First-principles data

| Formula | Space group | Case | Theory | Remark | Formation enthalpy [eV] |
|---|---|---|---|---|---|
| rhombohedral KB2SbO6 | R-3, #148 | neutral O self-interstitial (O_i), 40-atom cell, chemical potentials of the pure elements | BLYP | doubtful: it includes the strain energy of another functional's geometry | 1.99 |
| orthorhombic Ta3Mo | Immm, #71 | neutral Ta vacancy defect (v_Ta) (site 1 of 2), 36-atom supercell, Ta-rich conditions | SOGGA | doubtful: it includes the strain energy of another functional's geometry | 4.80 |
| In3GaAl2P6 | Pm | neutral Ga-on-Al antisite (site 1 of 2), 24-atom cell, from the pure elements | HSE06 hybrid DFT | doubtful: it includes the strain energy of another functional's geometry | 0.47 |
| hexagonal MgIr2 | P63/mmc, #194 | neutral Mg-on-Ir antisite defect (Mg_Ir) (6-fold site), 36-atom supercell, Ir-rich conditions | r2SCAN meta-GGA | - | 1.15 |
| Fe5Pt6Ni | Cmmm | neutral Fe-on-Pt antisite (next to 6 Fe, 2 Ni and 4 Pt), 36-atom cell, from the pure elements | optB88-vdW | doubtful: it includes the strain energy of another functional's geometry | 0.50 |
| LiLa2RuO6 | P21/c | neutral H interstitial, 40-atom cell, from the pure elements | HSE06 hybrid DFT | not the ground state; doubtful: it includes the strain energy of another functional's geometry | -0.31 |
| triclinic Y3Pt8Cu | P1, #1 | neutral O at an interstitial site (O_i), 36-atom cell, chemical potentials of the pure elements | SevenNet-l3i5 (machine-learned potential) | - | -2.46 |
| monoclinic Ti5Hf2C2N5 | C2/m, #12 | neutral Hf-on-Ti antisite defect (Hf_Ti) (site 1 of 3), 42-atom cell, chemical potentials of the pure elements | HSE06 hybrid DFT | doubtful: it includes the strain energy of another functional's geometry | 0.01 |
| hexagonal NbW3S6Se2 | P-6m2, #187 | neutral Se vacancy defect (v_Se), 36-atom cell, chemical potentials of the pure elements | rVV10 | - | 1.89 |
| tetragonal Sr2Zn3InAl4 | P-4m2, #115 | neutral In-on-Al antisite defect (In_Al) (site 2 of 3), 30-atom cell, chemical potentials of the pure elements | r2SCAN+D3(BJ) | - | -0.15 |
| trigonal CsRbPtC2 | P3m1, #156 | neutral Cs-on-Rb antisite defect (Cs_Rb), 30-atom cell, chemical potentials of the pure elements | MACE-MPA-0 (machine-learned potential) | - | 0.00 |
| trigonal ZrTi3Zn8 | P3m1, #156 | neutral Zn vacancy defect (v_Zn) (site 1 of 4), 36-atom cell, chemical potentials of the pure elements | SOGGA11 | doubtful: it includes the strain energy of another functional's geometry | 1.07 |
| TiTaNbIr | F-43m | neutral Ta vacancy, 32-atom cell, from the pure elements | DFT-LDA | doubtful: it includes the strain energy of another functional's geometry | 3.65 |
| tetragonal MgSn3 | I4/mmm, #139 | neutral Mg vacancy defect (v_Mg), 32-atom supercell, Mg-rich conditions | rev-vdW-DF2 | doubtful | 0.29 |
| trigonal NbTi2Si2C5 | P3m1, #156 | neutral Nb self-interstitial (Nb_i), 30-atom cell, chemical potentials of the pure elements | vdW-DF2 | doubtful: it includes the strain energy of another functional's geometry | 0.85 |
| orthorhombic YNiCu | Pmma, #51 | neutral Y vacancy defect (v_Y), 24-atom cell, chemical potentials of the pure elements | SevenNet-0 (machine-learned potential) | doubtful: it relaxed to a cell whose proportions differ from the given one's by over 8% | 3.06 |
| orthorhombic CuMnSnSe4 | Imma, #74 | neutral Sn-on-Mn antisite defect (Sn_Mn), 28-atom cell, chemical potentials of the pure elements | GGA-PBEsol | - | 0.21 |
| rhombohedral Ga2Al2NP3 | R3m, #160 | neutral P vacancy defect (v_P) (next to 3 Al and 1 Ga), 32-atom cell, chemical potentials of the pure elements | SevenNet-l3i5 (machine-learned potential) | - | 3.23 |
| cubic BaSr7Ti8O24 | Pm-3m, #221 | neutral Sr vacancy defect (v_Sr) (site 3 of 3), 40-atom cell, chemical potentials of the pure elements | rSCAN | doubtful: it includes the strain energy of another functional's geometry | 9.64 |
| Cd3Zn3S5Se | P1 | neutral Se interstitial, 24-atom cell, from the pure elements | MACE-MPA-0 (machine-learned potential) | - | 1.49 |
| rhombohedral Ca2AuO2Br | R-3m, #166 | neutral Au-on-Br antisite defect (Au_Br), 24-atom cell, chemical potentials of the pure elements | HSE06 hybrid DFT | doubtful: it includes the strain energy of another functional's geometry | 3.42 |
| trigonal TiTa3Nb2C3 | P3m1, #156 | neutral Nb-on-Ta antisite defect (Nb_Ta) (site 3 of 3), 36-atom cell, chemical potentials of the pure elements | r2SCAN+rVV10 | doubtful: it includes the strain energy of another functional's geometry | 0.18 |
| rhombohedral GaAl3PSb3 | R3m, #160 | neutral Al vacancy defect (v_Al) (site 2 of 3), 32-atom cell, chemical potentials of the pure elements | HSE06 hybrid DFT | doubtful: it includes the strain energy of another functional's geometry | 3.21 |
| rhombohedral Zr2V3W | R-3m, #166 | neutral Zr vacancy defect (Va_Zr), 24-atom cell, chemical potentials of the pure elements | HSE06 hybrid DFT | doubtful: it includes the strain energy of another functional's geometry | 4.61 |
| tetragonal AuSn5Sb4 | I4/mmm, #139 | neutral Sb vacancy defect (v_Sb) (site 1 of 2), 30-atom cell, chemical potentials of the pure elements | GGA-PBEsol | doubtful | 0.86 |
| tetragonal Ge4Si3 | I-4m2, #119 | neutral H at an interstitial site (H_i), 28-atom supercell, Si-rich conditions | r2SCAN+SOC | doubtful: it includes the strain energy of another functional's geometry | 1.71 |
| triclinic MgZr6N | P-1, #2 | neutral Zr self-interstitial (Zr_i), 24-atom cell, chemical potentials of the pure elements | MS-PBEl | doubtful: it includes the strain energy of another functional's geometry | 2.30 |
| orthorhombic Pb5S3SeTe | Imm2, #44 | neutral S vacancy defect (v_S) (site 3 of 3), 30-atom cell, chemical potentials of the pure elements | MACE-MPA-0 (machine-learned potential) | - | 1.94 |
| Y2Sc5InN8 | P4/mmm | neutral Y vacancy (site 2 of 2), 32-atom cell, from the pure elements | r2SCAN+D3(BJ)-ATM | - | 9.79 |
| cubic TiNb15 | Pm-3m, #221 | neutral Nb vacancy defect (v_Nb) (site 4 of 4), 32-atom supercell, Nb-rich conditions | PET-MAD-S 1.6 (machine-learned potential) | - | 2.59 |
| Sr2CuB2O6 | P21/c | neutral O vacancy (site 2 of 3), 44-atom cell, from the pure elements | SevenNet-l3i5 (machine-learned potential) | - | 3.48 |
| trigonal Mg6Ag2Ga | P-3m1, #164 | neutral Ga-on-Ag antisite defect (Ga_Ag), 36-atom cell, chemical potentials of the pure elements | PET-OMAD-S (machine-learned potential) | - | 0.19 |